PBE predicts that Tl2MnCoBr6 (P-3m1) has a mean density of states in a window of roughly ±0.2 eV centred on E_F of 0.713 states/eV per atom, a spin polarization near E_F of -61.80 % and a largest local magnetic moment (spin contribution) of 4.323 μB.

PBE gives YbTiWO6 (P4mm) a mean density of states in a window of roughly ±0.2 eV centred on E_F of 0.744 states/eV per atom.

PBE gives WP (I41md) a mean density of states in a window of roughly ±0.2 eV centred on E_F of 0.526 states/eV per atom and an average v_F of 4.816 10⁵ m/s.

PBEsol predicts that CdInTeSe (P4/mmm) (+4.5% uniaxial strain along [110], other dimensions held) has a mean density of states in a window of roughly ±0.2 eV centred on E_F of 0.236 states/eV per atom, an average v_F of 10.92 10⁵ m/s, an E(ε) − E(0) of 13.80 meV per atom and an applied uniaxial stress (σ > 0 for tension) of 3.718 GPa.

LDA predicts that HfZrNi2Si4 (Pm) (-1.5% biaxial strain in the (001) plane) has a mean density of states in a window of roughly ±0.2 eV centred on E_F of 0.254 states/eV per atom, an E(ε) − E(0) of 5.230 meV per atom and a mean in-plane stress σ_∥ (positive = tensile) of -4.223 GPa.

PW91 predicts that Al₃Co₄Fe (P4/mmm) (+3% biaxial strain in (100), no Poisson relaxation) has a mean density of states in a window of roughly ±0.2 eV centred on E_F of 0.397 states/eV per atom, a spin polarization near E_F of 42.36 % and a largest local magnetic moment (spin contribution) of 2.854 μB.

r2SCAN predicts that MoPdTe₄ (P-3m1) (at the lattice parameters of PtMoTe₄) has a mean density of states in a window of roughly ±0.2 eV centred on E_F of 0.579 states/eV per atom.

WC gives fluorite-type lutetium dihydride (Fm-3m) a mean density of states in a window of roughly ±0.2 eV centred on E_F of 0.195 states/eV per atom and an average v_F of 7.122 10⁵ m/s.

revPBE predicts that Ag₆GeSn (Pmm2) has a mean density of states in a window of roughly ±0.2 eV centred on E_F of 0.278 states/eV per atom.

rSCAN gives Cu₂PdSn (Fm-3m) a mean density of states in a window of roughly ±0.2 eV centred on E_F of 0.309 states/eV per atom and an average v_F of 10.45 10⁵ m/s.

PBEsol predicts that NbSi₂V (Pmmm) has a mean density of states in a window of roughly ±0.2 eV centred on E_F of 0.636 states/eV per atom.

TPSS predicts that MoSiC2 (P-4m2) (+1% biaxial strain in the (001) plane) has a mean density of states in a window of roughly ±0.2 eV centred on E_F of 0.667 states/eV per atom and an average v_F of 3.927 10⁵ m/s.